Simulation summary

formula & symmetry & system & functional & remark & computed electronic band gap [eV] & measured \\
\hline
LaBaO$_2$I & I4mm, No. 107 & - & DD-RSH-CAM & - & 5.60 & - \\
Ga$_2$Pd$_2$ScLa & - & (10$\bar{1}$0) thin film, thickness ≈ 12 Å, Al substituted for the outermost Ga & optPBE-vdW & - & 0.00 & - \\
Ga$_4$RhSc$_5$ & P4/mmm, No. 123 & (110) surface plane, t$_{film}$ = 7.0 Å & HSE06 & - & 0.00 & - \\
CoSn4 & P4/nbm & (101) surface, 8.3 Å film & HSE06 & - & 0.00 & - \\
PtRb$_2$Te$_2$ & Immm, No. 71 & (100) surface plane, t$_{film}$ = 10.0 Å & HSE06 & - & 0.00 & - \\
Ba2LaFeO6 & Fm-3m & - & WC & not the ground state & 0.47 & - \\
Ga$_2$Mo$_3$VC$_2$ & P3m1, No. 156 & (11$\bar{2}$0) surface plane, t$_{film}$ = 4.5 Å & HSE06 & - & 0.00 & - \\
Pd$_3$Fe & R$\bar{3}$m, No. 166 & (11$\bar{2}$0) surface plane, t$_{film}$ = 6.8 Å & r²SCAN+rVV10 & - & 0.00 & bulk Pd3Fe (Pm-3m): band gap 0 eV (a metal, no gap) \\
Sn$_2$SrTe$_3$ & Immm, No. 71 & - & HSEsol & - & 0.98 & - \\
Al$_4$PtIr$_3$ & P4/mmm, No. 123 & (110) surface plane, t$_{film}$ = 6.2 Å & HSE06 & - & 0.00 & - \\
Mg6Pt5Ag & P2/m & (001) surface, 20.5 Å film & HSE06 & - & 0.00 & - \\
CuGe$_2$P$_3$ & Cc, No. 9 & (010) surface plane, t$_{film}$ = 11.3 Å & HSE06 & - & 0.35 & bulk CuGe2P3 (phase not stated): band gap 0.9 eV (298 K) \\